Calculated properties

Crystal; Method; Activation energy from the adsorbed reactant [eV]
ring cleavage of surface-bound cyclo[C(CC)CHCH(O)CHCH] to give the open-chain species CHCHCH(O)CHCCC* on Ru(10-11); RPBE//rev-vdW-DF2; 1.13